{"formula": "fluorite-type SiO₂", "sg": "Fm3̄m", "xc": "PBE+D3", "total-energy difference E − E_P212121 [meV atom⁻¹]": 1019}